r²SCAN with HSE06 band edges gives the point defect W_Zr in tetragonal O₂Zr (remark: such peaks were too low in GaN) an emission peak if radiative (hole capture at charge +1) of 2.42 eV.
PBEsol on HSE06 geometries predicts that the point defect Taᵢ in β-N₄Si₃ (charge +3, spin 1, about S6 symmetry, nucleus: Si with 4 N at 1.69 to 1.78 Å, 2.86 Å from the atom with the most spin, mean of 6 alike) (remark: the isotropic part lacks core polarization) has an isotropic ²⁹Si hyperfine coupling a of -4.69 MHz and an axial ²⁹Si hyperfine coupling b (A∥ = a + 2b) of -0.53 MHz.
DFT-PBEsol predicts that the band of the O-H stretch of weakly hydrogen-bonded OH bonded to two Hf (one mode per cell) at the reacting site after the step O-H* + HfI4 → O-HfI3* + HI on hydroxylated m-HfO₂(1̄11) surface (OH coverage: 2.3 nm⁻² terminal, 2.3 nm⁻² bridging) (cell area 1.3 nm²) (remark: the product may have lower forms) has a mean length of the stretching bonds of 0.988 Å.
r²SCAN+rVV10 gives initially bare TiN(100) with 1.4 N per nm² removed and 3 Cl put in place of each (0.71 nm² surface cell) (remark: from a provisional projection) a mean Cl-Ti ICOHP (added Cl bonded to 1 Ti) of -4.37 eV and a mean Cl-Ti bond order ICOBI (added Cl bonded to 1 Ti) of 0.83.
DFT-r2SCAN predicts that a Zn atom (bonded to 4 O at 1.89 to 2.06 Å) in non-crystalline In–Ga–Zn oxide with [In]:[Ga]:[Zn] = 2:2:1 (pristine, quenched model 5) (remark: such values missed their lab check; a learned potential made the glass; the sign means little, as η is near 1) has a quadrupole coupling C_Q of ⁶⁷Zn of -22.6 MHz and a field-gradient asymmetry η of 0.94.
DFT-HSE06 gives wurtzite-type AlN with erbium substituted on 4.17% of the cation sites (fully relaxed, single Al₄₆Er₂N₄₈ SQS, single domain) (remark: not checked against measurements) a piezoelectric constant e33 of 1.60 C/m², a piezoelectric constant e31 of -0.62 C/m², a piezoelectric constant e15 of -0.34 C/m² and a piezoelectric constant e31,f of a clamped film of -1.14 C/m².
DFT-r2SCAN predicts that interstitial Ru in wurtzite GaN in P63mc (net spin 1 μB at charge +1 and 0 μB at charge 0, in a metastable form at charge 0) (remark: one charge is never the lowest (negative U); one charge would lose its carrier to a band; from an extrapolated curve; such values missed their lab check) has a relaxation energy (charge 0, from the geometry of charge +1) of 1.02 eV and a Huang Rhys factor (charge 0, from the geometry of charge +1) of 54.
RPBE on rescaled PBEsol geometries predicts that an unsupported (100) film with a thickness of 1.21 nm, made of Co in Fm3̄m (conduction along [001] at 300 K, 7 atomic planes thick) (remark: not checked against measurements) has a ballistic conductance per width (Fermi level shifted by -0.2 eV) of 22.3 G₀/nm, a ballistic conductance per width (Fermi level shifted by -0.1 eV) of 22.3 G₀/nm, a ballistic conductance per width (Fermi level shifted by +0.1 eV) of 22.2 G₀/nm and a ballistic conductance per width (Fermi level shifted by +0.2 eV) of 22.7 G₀/nm.
r²SCAN+rVV10 predicts that a 5-layer stack of MoS2 in AbA BcB CaC BcB AbA stacking (stacking listed bottom to top, anions in uppercase) (remark: not checked against measurements) has a mean electrostatic potential at layer 2's atoms minus layer 1's (from the bottom) of -46.9 mV, an electron transfer upward from layer 1 to layer 2 of 1.68 ×10¹² cm⁻², a mean electrostatic potential at layer 3's atoms minus layer 2's (from the bottom) of -54.9 mV, an electron transfer upward from layer 2 to layer 3 of 1.78 ×10¹² cm⁻², a mean electrostatic potential at layer 4's atoms minus layer 3's (from the bottom) of 54.9 mV and an electron transfer upward from layer 3 to layer 4 of -1.78 ×10¹² cm⁻².
LAK on r²SCAN geometries gives an O atom (bonded to 3 Ga; 2.72 Å from the defect) at an O vacancy holding two H (charge 0; as two H on metals; the missing O was bonded to 2 Ga and 1 Zn; nearest metals Ga at 1.7 Å, Zn at 2.0 Å, Ga at 2.0 Å, Ga at 3.1 Å and In at 3.4 Å) in non-crystalline In–Ga–Zn oxide with [In]:[Ga]:[Zn] = 1:3:2 (remark: such values missed their lab check; a learned potential made the glass) a quadrupole coupling C_Q of ¹⁷O of 5.19 MHz.
DFT-r2SCAN gives polar orthorhombic (Pca21) HfO₂ with Be on 3.12% of the cation sites and compensating vacancies on 1.56% of the O sites (one Hf₃₁BeO₆₃ quasi-random supercell as a single-domain (001) film, equibiaxial strain of 0%, Voigt axes set with 1 on the long axis and 3 on the polarization vector counted from the fluorite structure) (remark: not checked against measurements) an elastic constant C11 of 354 GPa, an elastic constant C22 of 388 GPa, an elastic constant C33 of 379 GPa, an elastic constant C23 of 121 GPa, an elastic constant C13 of 103 GPa and an elastic constant C12 of 137 GPa.
DFT-r2SCAN gives substitutional Au solute on the Nb site at a coherent (112) twin boundary in Nb in Im3̄m (after a lateral shift from the ideal structure) a Bader charge of Au (on the site nearest the fault plane) of -1.62 e, a distance from Au to its nearest atom (on the site nearest the fault plane) of 2.855 Å, a Bader charge of Au (far from the fault) of -1.65 e, a distance from Au to its nearest atom (far from the fault) of 2.898 Å and a relaxation volume (far from the fault) of -2.1 Å³.
DFT-r2SCAN gives an In atom (bonded to 5 O; 3.24 Å from the defect) at interstitial H (charge -1; as a hydroxyl; nearest metals Zn at 2.4 Å, In at 2.6 Å, In at 2.6 Å, Zn at 2.8 Å and In at 3.2 Å) in a-InGaZnO₄ (remark: such values missed their lab check, which had only other elements; a learned potential made the glass; it may ionize in a larger cell; metals trap two of the electrons, and in HSE06 such forms are almost never as stable as charge +1; includes a lasting rearrangement of the glass) a quadrupole coupling C_Q of ¹¹⁵In of 91 MHz and a field-gradient asymmetry η of 0.43.
RPBE-D3//r²SCAN+rVV10 gives CF4 adsorbed on AlN(0001), with NH2 on three in four of the top Al atoms and NH3 on the rest (coverage 1.00 per nm², intact) (remark: not checked against measurements; the slab has an unscreened polarization field) an adsorption energy (negative if bound) of -0.13 eV.
r²SCAN+rVV10 predicts that initially unpassivated ruthenium (0001) surface with chlorine adsorbed to an areal density of 5.3 atoms/nm² (0.76 nm² surface cell) (remark: this method missed its lab check on level shifts) has a work function of 4.97 eV and a change in work function from the unmodified surface of -0.11 eV.
DD-PBE0 on HSE06 geometries predicts that the point defect Ti_Sn in rutile O₂Sn in P4₂/mnm (charge +1, spin 1/2, about C2v symmetry, nucleus: Sn with 6 O at 2.05 to 2.10 Å, 4.76 Å from the atom with the most spin) has a net spin on the atom (in its Voronoi cell) of 0.000 electrons.
DD-PBE0 gives an O vacancy in amorphous In-Zn oxide (In:Zn = 1:1) (162-atom sample no. 3) (remark: a learned potential made the glass; not checked against measurements) a transition level below conduction band (+2/0, between each charge's most stable site) of -0.24 eV.
DFT-r2SCAN predicts that the point defect Er_Ga in ordered Ga₀.₁₂₅Al₀.₈₇₅N in Cm (chemically ordered alloy) has a unpaired electrons outside 4f shells (charge +1) of 1 and a unpaired electrons outside 4f shells (charge 0) of 0.0.
DFT-r2SCAN predicts that an O atom (bonded to 1 Ga and 3 Zn; 3.13 Å from the defect) at interstitial H (charge -1; as a hydroxyl; nearest metals Zn at 2.5 Å, Zn at 2.5 Å, Zn at 2.6 Å, Zn at 2.6 Å and Zn at 3.1 Å) in amorphous Ga-Zn-O with Ga:Zn = 1:5 (remark: such values missed their lab check; a learned potential made the glass; metals trap two of the electrons, and in HSE06 such forms are almost never as stable as charge +1; includes a lasting rearrangement of the glass) has a quadrupole coupling C_Q of ¹⁷O of -2.60 MHz and a field-gradient asymmetry η of 0.39.
r²SCAN+rVV10 gives the reaction 2 P (top layer) → P2(g) + a dimer vacancy (desorption of a group V dimer) at the two atoms of one dimer (bare P and bare P) on clean Ge(001)-(2×1) (2.56 nm² surface cell) (remark: not checked against measurements; no saddle was found) an activation barrier of 4.29 eV.
harmonic transition-state theory on r²SCAN+rVV10//rev-vdW-DF2 predicts that Cl loss from adsorbed cyclo[C(CH₃)(SiCl₂)CHCHCHCH] to give adsorbed cyclo[C(CH₃)(SiCl)CHCHCHCH] and adsorbed Cl on Sc/Si-terminated ScSi(010) (axes ordered c < a < b) (remark: the same calculation in rev-vdW-DF2 missed its lab check on barriers; the program warned about an electronic state; a lower minimum than the products' lies just after the saddle) has a log10 of the backward rate constant in s⁻¹ (300 °C, per site at unit coverages) of 11.5.
DFT-HSE06 predicts that polar orthorhombic (Pca21) ZrO2 with Sc on 12.5% of the cation sites and compensating vacancies on 3.12% of the O sites (stress-free, one quasi-random Zr28Sc4O62 cell, single domain, axis 1 the long one and 3 along the polarization as counted from fluorite) (remark: not checked against measurements; the polar phase is strongly distorted) has a piezoelectric constant d31 of 1.8 pm/V, a piezoelectric constant d32 of -4.1 pm/V, a piezoelectric constant d15 of -0.7 pm/V and a piezoelectric constant d24 of 10.3 pm/V.
PBE0-D3(BJ)/SMD//B3LYP-D4 predicts that the aqueous reaction NH3 + Zr(OH)3(OZr(OH)3) → Zr(OH)3(NH2) + Zr(OH)4 (undissociated molecules at 1 mol/L in pure water, no explicit solvent) (remark: checked against only a few measurements) has a Gibbs energy of reaction at 25 °C of 67.2 kJ/mol.
r²SCAN+rVV10//rev-vdW-DF2 predicts that the reaction Al(CH3)ClF* → Al(CH3)Cl* + F* on Al-terminated γ-TiAl(110) (remark: this method puts whole depositions too far uphill; the slab's lower magnetic state isn't used) has a reaction energy (each species adsorbed separately) of 0.47 eV.
r²SCAN-D4//ωB97X-D3(BJ) gives the gas-phase EI fragmentation pathway HO₂ + e⁻ → OH + O⁺ + 2e⁻ (parent molecule: hydroperoxyl radical) (remark: not checked against measurements) a thermochemical threshold energy at 0 K of 16.64 eV.
ωB97M-V//PBE0-D3(BJ) predicts that the gas-phase reaction Ta(NMe2)5 + NH3 → Ta(NH2)(NMe2)4 + HNMe2 (remark: not checked against measurements; the barrier from the reactants' complex may be much higher) has an activation enthalpy at 298 K (one step, from separated reactants) of 20.2 kJ/mol, a Gibbs energy of activation at 298 K and 1 bar (one step, from separated reactants) of 71 kJ/mol, a Gibbs energy of activation at 500 K and 1 bar (one step, from separated reactants) of 105 kJ/mol and a Gibbs energy of activation at 700 K and 1 bar (one step, from separated reactants) of 139 kJ/mol.
DFT-r2SCAN gives interstitial In in a-SiCN:H with 39 at.% H (charge state +3, ground-state site in each structural model, averaged over models) (remark: this method missed its lab check; the glass is a bond-switching model) a distance from In to its nearest atom of 1.90 Å.
rev-vdW-DF2 on r²SCAN+rVV10 geometries predicts that a lone Pt atom on free-standing defective graphene with a two-atom vacancy (remark: the same calculation in r2SCAN+rVV10 missed its lab check) has a binding energy (at its deepest site, against the free atom, positive if bound) of 7.09 eV, an energy relative to the free atom (at the transition state for passing through) of -6.91 eV, an energy relative to an adatom on the pristine sheet (at its deepest site) of -5.24 eV and an energy relative to an adatom on the pristine sheet (at the transition state for passing through) of -5.06 eV.
DFT-r2SCAN predicts that the point defect Ir_Si in 4H-CSi (site 2b, first coordination shell 4 × C, average site–C distance 1.89 Å) (remark: the spin is unsure) has a unpaired electrons (charge +1) of 0.0, a unpaired electrons (charge 0) of 1, a unpaired electrons (charge -1) of 2, a unpaired electrons (charge -2) of 3, a local moment on the Ir atom (charge 0, in its PAW sphere) of 0.38 μB and a local moment on the Ir atom (charge -1, in its PAW sphere) of 0.75 μB.
B2GP-PLYP-D3(BJ)//ωB97X-D3(BJ) predicts that the gas-phase dissociative ionization e⁻ + Hnacnac → CH3NHC(CH2)CHC(CH3)NCH3⁺ (rearranged) + H + 2 e⁻ (parent molecule: N,N'-dimethyl-2,4-pentanediimine (enamine)) (remark: this method's mean absolute error is over its lab check's limit) has a thermochemical threshold energy at 0 K of 10.36 eV.
rev-vdW-DF2//r²SCAN+rVV10 gives the reaction MoO2Cl2 → MoO2Cl2* (between the inhibitors) at a full inhibitor layer of butanal (bound by butanal → C4H7O* + ½ H2; 5.9 per nm²) on bare (110) face of molybdenum (1.54 nm² supercell) (remark: not checked against measurements; the top may be a constrained point on the way into the layer) a transition-state energy (relative to the separated reactants) of 0.76 eV.
optB88-vdW//rev-vdW-DF2 predicts that CH₃NH(ads) → CH₃(ads) + NH(ads) on C54-phase TiSi₂(111) with Si termination (remark: not checked against measurements) has a reaction energy (each species adsorbed separately) of -0.29 eV.